Relaxed structures from a DFT study of H2 adsorbed on Si-terminated tetragonal WSi2(112) precovered with 12.1 O per nm²

They can include metastable forms and reference structures, such as a clean host or a free molecule. Learned potentials proposed many of the starting structures, and made any amorphous part.

A slab (H2O15Si60W24), relaxed in rev-vdW-DF2 with the first 48 atoms held:
101
Lattice="12.8777 0 0 -3.2607 9.6582 0 0 0 25" pbc="T T F"
Si 3.079 3.092 6
Si 9.518 3.092 6
Si -0.154 6.311 6
Si 6.285 6.311 6
Si 3.051 9.531 6
Si 9.49 9.531 6
Si 5.51 2.3 6.67
Si 11.949 2.3 6.67
Si 2.276 5.519 6.67
Si 8.715 5.519 6.67
Si -0.957 8.739 6.67
Si 5.482 8.739 6.67
W 1.479 1.485 7.322
W 7.918 1.485 7.322
W 4.685 4.705 7.322
W 11.124 4.705 7.322
W 1.451 7.924 7.322
W 7.89 7.924 7.322
Si 3.887 0.671 7.973
Si 10.326 0.671 7.973
Si 0.654 3.89 7.973
Si 7.093 3.89 7.973
Si 3.86 7.109 7.973
Si 10.299 7.109 7.973
Si 3.085 3.098 8.643
Si 9.524 3.098 8.643
Si -0.148 6.317 8.643
Si 6.29 6.317 8.643
Si 3.057 9.537 8.643
Si 9.496 9.537 8.643
W 5.493 2.283 9.294
W 11.932 2.283 9.294
W 2.26 5.503 9.294
W 8.699 5.503 9.294
W -0.973 8.722 9.294
W 5.465 8.722 9.294
Si 1.462 1.468 9.946
Si 7.901 1.468 9.946
Si 4.668 4.688 9.946
Si 11.107 4.688 9.946
Si 1.435 7.907 9.946
Si 7.874 7.907 9.946
Si 3.893 0.676 10.616
Si 10.332 0.676 10.616
Si 0.66 3.896 10.616
Si 7.099 3.896 10.616
Si 3.866 7.115 10.616
Si 10.304 7.115 10.616
W 9.513 3.08 11.179
W -0.142 6.316 11.196
W 6.278 6.321 11.231
W 3.056 9.518 11.2
W 3.079 3.082 11.27
W 9.494 9.553 11.262
Si 5.506 2.291 12.032
Si 11.834 2.286 12.022
Si 2.171 5.458 12.047
Si 8.713 5.539 12.001
Si -0.896 8.745 11.979
Si 5.391 8.686 12.073
Si 8.04 1.498 12.539
Si 4.865 4.654 12.515
Si 11.15 4.766 12.525
Si 1.627 7.917 12.53
Si 8 7.926 12.602
Si 1.61 1.616 12.8
W 7.216 3.855 13.138
W 10.405 7.12 13.11
W 10.316 0.599 13.233
W 4.015 0.669 13.244
W 0.48 3.918 13.212
W 3.868 6.974 13.259
Si -2.999 9.38 13.795
O 6.014 0.623 14.504
O 9.1 3.911 14.472
O 12.085 0.656 14.746
Si 12.054 2.382 14.708
Si 6.894 5.67 14.728
O -0.578 7.135 14.733
Si 5.703 8.637 14.682
O 3.174 5.868 14.77
O 5.823 6.931 14.842
Si 0.422 8.458 14.801
Si 9.636 5.512 14.933
Si 6.636 2.2 14.986
Si 9.437 2.299 14.988
Si 3.124 8.689 14.99
Si 3.883 2.359 15.129
Si 2.018 4.7 15.069
Si -0.416 5.434 15.139
O 8.197 6.004 15.69
O 2.885 3.451 15.789
O 1.72 8.259 15.817
O 8.034 2.024 15.873
O 5.304 2.576 15.937
O 10.845 2.573 15.856
O 10.97 5.304 15.906
O 4.525 8.909 15.859
O 0.893 5.33 16.169
H 1.008 1.925 17.243
H 0.56 1.325 17.333

A slab (H2O15Si60W24), relaxed in rev-vdW-DF2 with the first 48 atoms held:
101
Lattice="12.8777 0 0 -3.2607 9.6582 0 0 0 25" pbc="T T F"
Si 3.079 3.092 6
Si 9.518 3.092 6
Si -0.154 6.311 6
Si 6.285 6.311 6
Si 3.051 9.531 6
Si 9.49 9.531 6
Si 5.51 2.3 6.67
Si 11.949 2.3 6.67
Si 2.276 5.519 6.67
Si 8.715 5.519 6.67
Si -0.957 8.739 6.67
Si 5.482 8.739 6.67
W 1.479 1.485 7.322
W 7.918 1.485 7.322
W 4.685 4.705 7.322
W 11.124 4.705 7.322
W 1.451 7.924 7.322
W 7.89 7.924 7.322
Si 3.887 0.671 7.973
Si 10.326 0.671 7.973
Si 0.654 3.89 7.973
Si 7.093 3.89 7.973
Si 3.86 7.109 7.973
Si 10.299 7.109 7.973
Si 3.085 3.098 8.643
Si 9.524 3.098 8.643
Si -0.148 6.317 8.643
Si 6.29 6.317 8.643
Si 3.057 9.537 8.643
Si 9.496 9.537 8.643
W 5.493 2.283 9.294
W 11.932 2.283 9.294
W 2.26 5.503 9.294
W 8.699 5.503 9.294
W -0.973 8.722 9.294
W 5.465 8.722 9.294
Si 1.462 1.468 9.946
Si 7.901 1.468 9.946
Si 4.668 4.688 9.946
Si 11.107 4.688 9.946
Si 1.435 7.907 9.946
Si 7.874 7.907 9.946
Si 3.893 0.676 10.616
Si 10.332 0.676 10.616
Si 0.66 3.896 10.616
Si 7.099 3.896 10.616
Si 3.866 7.115 10.616
Si 10.304 7.115 10.616
W 9.515 3.076 11.21
W -0.153 6.307 11.194
W 6.277 6.32 11.229
W 3.074 9.53 11.202
W 9.483 9.526 11.214
W 3.081 3.121 11.291
Si 5.504 2.315 11.989
Si 2.161 5.503 12.029
Si 8.697 5.55 12.009
Si -0.945 8.735 12.017
Si 11.844 2.235 12.064
Si 5.398 8.658 12.066
Si 1.503 1.46 12.493
Si 8.059 1.467 12.534
Si 11.219 4.732 12.539
Si 4.831 4.716 12.55
Si 8.012 7.941 12.579
Si 1.56 7.994 12.555
W 3.923 0.707 13.144
W 10.403 7.087 13.134
W 0.628 3.805 13.244
W 7.197 3.881 13.169
W 10.332 0.568 13.252
W 3.773 7.055 13.266
Si 2.767 2.607 14.237
O 9.124 3.861 14.505
O -0.543 7.056 14.55
O 5.76 0.81 14.714
Si 12.118 2.231 14.683
Si 5.579 8.649 14.675
Si -2.758 8.913 14.71
O 12.269 0.509 14.821
Si 6.795 2.126 14.806
Si 6.939 5.747 14.751
Si 9.678 5.46 14.931
O 3.129 6.09 14.851
Si -0.004 8.664 14.944
Si 9.529 2.249 14.994
O 5.906 7.004 14.99
Si 2.81 8.777 14.994
Si 2.075 4.846 15.128
Si -0.374 5.428 15.095
O 3.077 3.572 15.595
O 8.26 5.966 15.72
O -1.455 9.195 15.696
O 8.086 1.929 15.832
O 4.297 8.884 15.764
O 10.941 2.499 15.861
O 11.027 5.254 15.88
O 1.402 8.441 15.855
O 0.895 5.375 16.189
H 5.073 2.799 17.062
H 5.691 2.557 17.424

A slab (H2O15Si60W24), relaxed in rev-vdW-DF2 with the first 48 atoms held:
101
Lattice="12.8777 0 0 -3.2607 9.6582 0 0 0 25" pbc="T T F"
Si 3.079 3.092 6
Si 9.518 3.092 6
Si -0.154 6.311 6
Si 6.285 6.311 6
Si 3.051 9.531 6
Si 9.49 9.531 6
Si 5.51 2.3 6.67
Si 11.949 2.3 6.67
Si 2.276 5.519 6.67
Si 8.715 5.519 6.67
Si -0.957 8.739 6.67
Si 5.482 8.739 6.67
W 1.479 1.485 7.322
W 7.918 1.485 7.322
W 4.685 4.705 7.322
W 11.124 4.705 7.322
W 1.451 7.924 7.322
W 7.89 7.924 7.322
Si 3.887 0.671 7.973
Si 10.326 0.671 7.973
Si 0.654 3.89 7.973
Si 7.093 3.89 7.973
Si 3.86 7.109 7.973
Si 10.299 7.109 7.973
Si 3.085 3.098 8.643
Si 9.524 3.098 8.643
Si -0.148 6.317 8.643
Si 6.29 6.317 8.643
Si 3.057 9.537 8.643
Si 9.496 9.537 8.643
W 5.493 2.283 9.294
W 11.932 2.283 9.294
W 2.26 5.503 9.294
W 8.699 5.503 9.294
W -0.973 8.722 9.294
W 5.465 8.722 9.294
Si 1.462 1.468 9.946
Si 7.901 1.468 9.946
Si 4.668 4.688 9.946
Si 11.107 4.688 9.946
Si 1.435 7.907 9.946
Si 7.874 7.907 9.946
Si 3.893 0.676 10.616
Si 10.332 0.676 10.616
Si 0.66 3.896 10.616
Si 7.099 3.896 10.616
Si 3.866 7.115 10.616
Si 10.304 7.115 10.616
W 3.077 3.102 11.222
W 9.527 3.085 11.197
W -0.145 6.304 11.197
W 6.282 6.322 11.222
W 3.061 9.524 11.197
W 9.488 9.541 11.222
Si 5.502 2.347 12.006
Si 8.708 5.566 12.005
Si -0.964 8.786 12.005
Si 11.856 2.243 12.054
Si 2.186 5.463 12.051
Si 5.391 8.682 12.052
Si 8.02 1.511 12.549
Si 11.226 4.731 12.548
Si 1.553 7.95 12.549
Si 1.59 1.528 12.582
Si 4.795 4.748 12.581
Si 8.001 7.967 12.581
W 3.994 0.681 13.119
W 7.2 3.901 13.119
W 10.406 7.119 13.118
W 10.284 0.596 13.276
W 0.613 3.816 13.275
W 3.818 7.035 13.276
O 5.871 0.694 14.507
O 9.077 3.913 14.506
O -0.594 7.131 14.505
Si 11.954 2.229 14.696
Si 3.668 2.527 14.684
Si 2.277 5.449 14.691
Si 6.875 5.747 14.684
Si 5.483 8.668 14.693
Si -2.797 8.965 14.682
O 12.174 0.508 14.863
Si 6.462 2.285 14.922
O 2.5 3.728 14.856
Si 9.668 5.503 14.922
O 5.706 6.946 14.863
Si -0.004 8.721 14.922
Si 9.333 2.286 15.026
Si -0.34 5.505 15.025
Si 2.866 8.726 15.026
O 4.994 2.837 15.637
O 8.201 6.056 15.637
O -1.472 9.27 15.639
O 7.856 2.085 15.848
O 11.062 5.303 15.849
O 1.389 8.522 15.849
O 10.774 2.492 15.883
O 1.1 5.708 15.884
O 4.306 8.931 15.883
H 1.157 1.891 17.238
H 1.015 2.63 17.271

A slab (H2O15Si60W24), relaxed in rev-vdW-DF2 with the first 48 atoms held:
101
Lattice="12.8777 0 0 -3.2607 9.6582 0 0 0 25" pbc="T T F"
Si 3.079 3.092 6
Si 9.518 3.092 6
Si -0.154 6.311 6
Si 6.285 6.311 6
Si 3.051 9.531 6
Si 9.49 9.531 6
Si 5.51 2.3 6.67
Si 11.949 2.3 6.67
Si 2.276 5.519 6.67
Si 8.715 5.519 6.67
Si -0.957 8.739 6.67
Si 5.482 8.739 6.67
W 1.479 1.485 7.322
W 7.918 1.485 7.322
W 4.685 4.705 7.322
W 11.124 4.705 7.322
W 1.451 7.924 7.322
W 7.89 7.924 7.322
Si 3.887 0.671 7.973
Si 10.326 0.671 7.973
Si 0.654 3.89 7.973
Si 7.093 3.89 7.973
Si 3.86 7.109 7.973
Si 10.299 7.109 7.973
Si 3.085 3.098 8.643
Si 9.524 3.098 8.643
Si -0.148 6.317 8.643
Si 6.29 6.317 8.643
Si 3.057 9.537 8.643
Si 9.496 9.537 8.643
W 5.493 2.283 9.294
W 11.932 2.283 9.294
W 2.26 5.503 9.294
W 8.699 5.503 9.294
W -0.973 8.722 9.294
W 5.465 8.722 9.294
Si 1.462 1.468 9.946
Si 7.901 1.468 9.946
Si 4.668 4.688 9.946
Si 11.107 4.688 9.946
Si 1.435 7.907 9.946
Si 7.874 7.907 9.946
Si 3.893 0.676 10.616
Si 10.332 0.676 10.616
Si 0.66 3.896 10.616
Si 7.099 3.896 10.616
Si 3.866 7.115 10.616
Si 10.304 7.115 10.616
W 3.077 3.102 11.222
W 9.527 3.085 11.197
W -0.145 6.304 11.197
W 6.282 6.322 11.222
W 3.061 9.524 11.197
W 9.488 9.541 11.222
Si 5.502 2.347 12.005
Si 8.708 5.566 12.006
Si -0.964 8.786 12.005
Si 11.857 2.243 12.052
Si 2.184 5.462 12.054
Si 5.391 8.682 12.051
Si 8.02 1.511 12.549
Si 11.225 4.731 12.549
Si 1.553 7.95 12.548
Si 1.59 1.528 12.581
Si 4.795 4.748 12.582
Si 8.001 7.968 12.581
W 3.994 0.68 13.118
W 7.199 3.9 13.119
W 10.405 7.12 13.119
W 10.284 0.596 13.276
W 0.612 3.815 13.276
W 3.819 7.035 13.275
O 5.872 0.692 14.505
O 9.076 3.913 14.507
O -0.595 7.132 14.506
Si 11.95 2.229 14.693
Si 3.67 2.527 14.682
Si 2.281 5.449 14.696
Si 6.873 5.747 14.684
Si 5.483 8.668 14.691
Si -2.797 8.967 14.684
O 12.172 0.507 14.863
Si 6.462 2.283 14.922
O 2.502 3.727 14.863
Si 9.667 5.504 14.922
O 5.705 6.947 14.856
Si -0.004 8.723 14.922
Si 9.332 2.287 15.026
Si -0.339 5.506 15.026
Si 2.865 8.724 15.025
O 4.995 2.832 15.639
O 8.199 6.056 15.637
O -1.471 9.275 15.637
O 7.855 2.083 15.849
O 11.061 5.304 15.848
O 1.389 8.522 15.849
O 10.772 2.493 15.883
O 1.101 5.711 15.883
O 4.305 8.927 15.884
H 4.333 5.127 17.245
H 4.186 5.866 17.279
